Simulation summary

| Crystal | Space group | Case | Functional | Remark | Result |
|---|---|---|---|---|---|
| CoNi₂Cu | R3m, no. 160 | -1.2% strain applied along the [11-20] axis | DFT (PBE) | - | density of states within about 0.2 eV of the Fermi energy 1.087 states/eV per atom; average vF 2.845 10⁵ m/s; spin polarization near the Fermi level -66.27 %; maximum local spin moment 1.665 μ_B; strain energy per atom 1.286 meV per atom; uniaxial stress (tension positive) -3.125 GPa |
| SnSi₂O₆ | C2, no. 5 | pressure: 4 GPa | DFT (LDA) | - | first-shell O bond distance (max.) 1.636 Å; volume strain εV -10.17 % |
| Al3InB2N6 | P1 | - | DFT (PBE) | doubtful: it includes the strain energy of another functional's geometry | formation energy -0.92 eV/atom |
| Li₆SnWS₈ | P-42m, no. 111 | constrained to the Li₆GeWS₈ lattice | DFT (PBE) | - | arithmetic mean of the Voigt and Reuss shear moduli 4.33 GPa; aggregate Young's modulus Y (VRH) 11.37 GPa; elastic modulus C11 27.38 GPa; elastic modulus C12 2.91 GPa; elastic modulus C13 1.94 GPa; elastic modulus C33 22.75 GPa |